Calculated properties

| Compound | Space group | System | Functional | Remark | Result |
|---|---|---|---|---|---|
| LaCoPdSb2 | P4/nmm | - | vdW-DF2 | - | density of states within about 0.2 eV of the Fermi level 0.531 states/eV per atom |
| WCr8 | I4/mmm | (110) facet, 18.2-Å-thick slab | DFT-PBEsol | - | density of states within about 0.2 eV of the Fermi level 0.855 states/eV per atom |
| ZrTiTe3 | P2_1/m | - | r2SCAN+SOC | - | density of states within about 0.2 eV of the Fermi level 0.483 states/eV per atom |
| Y4RuCu2Zn | R-3m | (11-20) surface, 9.7 Å film | DFT-PBEsol | - | density of states within about 0.2 eV of the Fermi level 0.794 states/eV per atom |
| HfTaCN | P3m1 | - | DFT-r2SCAN | - | density of states within about 0.2 eV of the Fermi level 0.185 states/eV per atom; mean Fermi velocity 4.922 10⁵ m/s |
| NbW2Mo8 | C2/m | (001) surface, 11.9 Å film | DFT-r2SCAN | - | density of states within about 0.2 eV of the Fermi level 0.632 states/eV per atom |
| CoAu5In4 | Cm | (010) facet, 4.4-Å-thick slab | DFT-r2SCAN | - | density of states within about 0.2 eV of the Fermi level 0.491 states/eV per atom |
| HfTaGe | I4/mmm | (001) facet, 14.6-Å-thick slab | DFT-PBEsol | - | density of states within about 0.2 eV of the Fermi level 0.566 states/eV per atom |
| HfSb2 | I4/mcm | - | DFT-r2SCAN | - | density of states within about 0.2 eV of the Fermi level 0.213 states/eV per atom |
| Zr5RhZn4 | P4/mmm | (110) facet, 9.4-Å-thick slab | DFT-r2SCAN | - | density of states within about 0.2 eV of the Fermi level 0.856 states/eV per atom |
| NbCu2Zn3 | P4/mmm | (110) facet, 8.0-Å-thick slab | GAM | - | density of states within about 0.2 eV of the Fermi level 0.454 states/eV per atom |
| In2GaSb3 | C2/m | (001) surface, 16.8 Å film | DFT-r2SCAN | - | density of states within about 0.2 eV of the Fermi level 0.448 states/eV per atom |
| SnTe3 | P4/nmm | (100) facet, 11.0-Å-thick slab | DFT-HSE06 | doubtful | density of states within about 0.2 eV of the Fermi level 0.265 states/eV per atom |
| Hf2ZrNi | P4/mmm | (110) surface, 4.5 Å film | DFT-r2SCAN | - | density of states within about 0.2 eV of the Fermi level 0.998 states/eV per atom |
| Mg8Au3Sn2 | Cmmm | (010) surface, 13.7 Å film | DFT-HSE06 | - | density of states within about 0.2 eV of the Fermi level 0.429 states/eV per atom |
| TiFeIrGa | F-43m | (110) facet, 6.3-Å-thick slab | vdW-DF2 | - | density of states within about 0.2 eV of the Fermi level 0.888 states/eV per atom; spin polarisation near the Fermi level -28.45 %; largest spin moment on one atom 1.743 μB |
| Ag | - | (311) facet, 12.2-Å-thick slab | r2SCAN+rVV10 | - | density of states within about 0.2 eV of the Fermi level 0.249 states/eV per atom |
| MnRhNiGa | F-43m | (110) facet, 4.2-Å-thick slab | r2SCAN+rVV10 | - | density of states within about 0.2 eV of the Fermi level 0.513 states/eV per atom; spin polarisation near the Fermi level -12.64 %; largest spin moment on one atom 4.163 μB |
| BaRh2B2 | I4/mmm | (101) facet, 11.0-Å-thick slab | r2SCAN+SOC | - | density of states within about 0.2 eV of the Fermi level 0.436 states/eV per atom |
| HfSbTe | Immm | - | DFT-r2SCAN | - | density of states within about 0.2 eV of the Fermi level 0.170 states/eV per atom |
| VTaNbC3 | I4mm | (110) facet, 4.4-Å-thick slab | DFT-PBEsol | - | density of states within about 0.2 eV of the Fermi level 0.451 states/eV per atom |
| SrZnSn2 | P2_1/m | (010) facet, 9.0-Å-thick slab | DFT-PBEsol | doubtful | density of states within about 0.2 eV of the Fermi level 0.359 states/eV per atom |
| Pd3AuSb8 | R-3 | (0001) facet, 3.8-Å-thick slab | optB88-vdW | - | density of states within about 0.2 eV of the Fermi level 0.400 states/eV per atom |
| LaY4Se5 | R-3m | (11-20) facet, 8.1-Å-thick slab | HSEsol | - | density of states within about 0.2 eV of the Fermi level 0.444 states/eV per atom |